DFT results

AM05 gives La₂YGaN (P4/mmm) a DOS within ~0.4 eV of EF of 0.526 states/eV per atom. HSE12s predicts that the (101) surface of Mg5Ag4Cu (P4/mmm) (12.6 Å film) has a work function φ of 3.68 eV. PET-MAD-S 1.6 (machine-learned potential) gives URuB₄(010) (Cmmm) (d_slab = 14.0 Å) an E_surf of 2.88 J/m². mBEEF gives a slab model of the (0001) surface of Ca₄Pt₂Pd (about 8 Å thick, orientation given in the ordered crystal's axes, with magnesium in place of the outermost calcium) a work function φ of 3.69 eV.